Calculated properties

amorphous HfO2 surface with an OH density of 6.7 nm⁻², tetraisopropoxohafnium adsorbed on a full inhibitor layer of (dimethylamino)trimethylsilane (bound by SiMe3(NMe2) + H* → SiC3H9* + C2H7N; 2.5 per nm²), simulation cell cross-section 1.19 nm²; ωB97M-V//r²SCAN+rVV10 (remark: not checked against measurements; crowded by its periodic images; one patch of a glass that a learned potential made); molecular adsorption energy (negative if bound) -1.24 eV
clean TiN(100), tricarbonyl(trimethylenemethane)ruthenium adsorbed on a full inhibitor layer of phenylphosphonic acid (bound by PhPO3H2 → PC6H6O3* + ½ H2; 4.5 per nm²), simulation cell cross-section 1.78 nm²; rev-vdW-DF2//r²SCAN+rVV10 (remark: not checked against measurements; its electronic state is in doubt); molecular adsorption energy (negative if bound) -0.34 eV
clean ruthenium (0001) surface, bis(hexafluoroacetylacetonato)copper adsorbed on a full inhibitor layer of aniline (bound by aniline → C6H6N* + ½ H2; 1.9 per nm²), less one molecule per cell,, simulation cell cross-section 1.57 nm²; r²SCAN+rVV10 (remark: not checked against measurements); molecular adsorption energy (negative if bound) -3.77 eV
methylated amorphous SiO2 (a model of SiOCH), with 2.8 Si-CH3 and 1.4 OH per nm², bis(N,N'-diisopropylacetamidinato)manganese adsorbed on a full inhibitor layer of (dimethylamino)trimethylsilane (bound by SiMe3(NMe2) + H* → SiC3H9* + C2H7N; 0.7 per nm²), 1.45 nm² cell; r²SCAN+rVV10 (remark: not checked against measurements; one patch of a glass that a learned potential made; the slab may have a lower form); molecular adsorption energy (negative if bound) -0.97 eV
clean tungsten (110) surface, WOCl4 adsorbed on a full inhibitor layer of aniline (bound by aniline → C6H6N* + ½ H2; 2.7 per nm²), less one molecule per cell,, simulation cell cross-section 1.48 nm²; r²SCAN+rVV10 (remark: not checked against measurements); molecular adsorption energy (negative if bound) -5.06 eV
clean copper (111) surface, tricarbonyl(trimethylenemethane)ruthenium adsorbed on a full inhibitor layer of isopropanol (bound by iPrOH → C3H7O* + ½ H2; 3.4 per nm²), simulation cell cross-section 1.48 nm²; r²SCAN+rVV10 (remark: not checked against measurements); molecular adsorption energy (negative if bound) -0.50 eV